Calculated properties

At the DD-RSH-CAM level, bromellite (beryllium oxide) (+3.6% shear, axes [11-20] and [0001]) shows a computed E_g of 11.59 eV. Measurements on unstrained BeO (P63mc) find a band gap of 10.5 eV.

According to HISS+SOC, trigonal Sr2NH (strontium nitride hydride) [P-3m1] (at the lattice parameters of Ba2NH) has a computed E_g of 2.88 eV.

At the SCAN0 level, cubic ZrCoAs [F-43m] (biaxially strained by +2.4% in the (001) plane) shows a computed E_g of 2.54 eV.

At the r²SCAN level, rhombohedral BaSnO3 (barium stannate) [R-3c] shows a computed E_g of 1.56 eV. Experiment gives BaSnO3 (perovskite, Pm-3m) a band gap of 3.1 eV.

According to r2SCAN+rVV10, tetragonal PbVO2H [P4/mmm] (at the lattice parameters of BaVO2H) has a computed E_g of 0.00 eV.

According to HSE, tetragonal CaSnTe2 [P4/mmm] has a computed E_g of 0.65 eV.

At the GGA-PBEsol level, orthorhombic YSc6AlN8 [Cmmm] (remark: doubtful: the gap is so narrow that the bands may be crossed or inverted) shows a computed E_g of 0.02 eV.

According to HSE, tetragonal CdHg3Te4 [I-42m] (at 1 GPa) has a computed E_g of 0.37 eV.